Simulation summary

Formula & Symmetry & Method & ΔE$_{mix}$ vs. I41md NbP and I41md TaP [meV/atom] \\
\hline
TaNb$_3$P$_4$ & C2, #5 & PBEsol & -1.252 \\